Calculated properties

[r²SCAN] ordered Hf0.5Zr0.5C [R-3m, rhombohedral]: density of states within about 0.2 eV of the Fermi level = 0.127 states/eV per atom, Drude plasma energy (mean over directions) = 3.448 eV, Drude plasma energy (in the basal plane) = 3.427 eV, Drude plasma energy (along c) = 3.488 eV, resistivity times mean free path, ρλ (mean over directions) = 29.60 10⁻¹⁶ Ω m², resistivity times mean free path, ρλ (in the basal plane) = 29.93 10⁻¹⁶ Ω m²